{"compound": "CaIr4Si4Zr", "space_group": "P4/mmm", "method": "DFT (r2SCAN)", "magnitude of CQ(Zr) [MHz]": 10.4, "highest ν_NQR(Zr) [MHz]": 3.13}
{"compound": "Cr4OF11", "space_group": "P1", "method": "r2SCAN+U", "11 component of the elastic stiffness tensor in Voigt notation [GPa]": 103, "12 component of the elastic stiffness tensor in Voigt notation [GPa]": 60.2, "13 component of the elastic stiffness tensor in Voigt notation [GPa]": -27.5, "22 component of the elastic stiffness tensor in Voigt notation [GPa]": 148, "23 component of the elastic stiffness tensor in Voigt notation [GPa]": -1.4, "33 component of the elastic stiffness tensor in Voigt notation [GPa]": 188}
{"compound": "GaRh3Zn2", "space_group": "P4/mmm", "method": "DFT (r2SCAN)", "electric field gradient Vzz at Zn [×10²¹ V/m²]": 0.36, "quadrupole asymmetry parameter for zinc": 0.00, "magnitude of CQ(Zn) [MHz]": 1.05, "highest ν_NQR(Zn) [MHz]": 0.315, "electric field gradient Vzz at Ga [×10²¹ V/m²]": -0.96, "quadrupole asymmetry parameter for gallium": 0.00}
{"compound": "MgO4Ti2", "space_group": "P1", "method": "r2SCAN+U", "45 component of the elastic stiffness tensor in Voigt notation [GPa]": 0.9, "46 component of the elastic stiffness tensor in Voigt notation [GPa]": -2.5, "56 component of the elastic stiffness tensor in Voigt notation [GPa]": -24.0}
{"compound": "MnMoN4Sr2", "space_group": "Pmmn", "method": "r2SCAN shifted to the HSE06 gap", "long-wavelength limit of the optical refractive index n∞": 2.58, "optical permittivity ε_opt": 6.67, "index of refraction at 589 nm": 2.86, "long-wavelength birefringence": 0.187, "birefringence (λ = 589 nm)": 0.357, "E_onset (direct absorption, α = 1/μm) [eV]": 2.22}
{"compound": "KSnTe4V", "space_group": "Pm", "method": "r2SCAN+rVV10", "magnitude of ms(V) with SOC [Bohr magnetons]": 1.97}
{"compound": "Bi2BrEuO4", "space_group": "P4/mmm", "method": "DFT (r2SCAN)", "bulk/shear modulus ratio": 1.83, "longitudinal sound velocity [km/s]": 3.85, "transverse acoustic velocity [km/s]": 2.16, "mean acoustic wave velocity [km/s]": 2.41, "Debye characteristic temperature [K]": 275, "theoretical minimum κL [W m-1 K-1]": 0.67}
{"compound": "Fr2NaInSb2", "space_group": "Ibam", "method": "r2SCAN+rVV10", "electric field gradient Vzz at In [×10²¹ V/m²]": 1.37, "quadrupole asymmetry parameter for indium": 0.20, "magnitude of CQ(In) [MHz]": 25.5, "highest ν_NQR(In) [MHz]": 4.24, "electric field gradient Vzz at Sb [×10²¹ V/m²]": -21.6, "quadrupole asymmetry parameter for antimony": 0.09}
{"compound": "CuRh", "space_group": "R-3m", "method": "DFT (r2SCAN)", "saturation magnetic polarisation Js [T]": 0.17, "spin polarization ratio at the Fermi level [%]": -32}
{"compound": "Br5K3Tl2", "space_group": "C2/m", "method": "hybrid DFT (HSE06)", "calculated energy band gap [eV]": 4.45}
{"compound": "Ce3Rb4S8", "space_group": "R-3m", "method": "r2SCAN+rVV10", "ΔHf [eV per atom]": -1.77}
{"compound": "C12H8Cl2N2", "space_group": "P21/c", "method": "r2SCAN+rVV10", "E above hull [meV per atom]": 391, "cohesive energy [eV per atom]": 5.10, "calculated density [g/cc]": 1.60}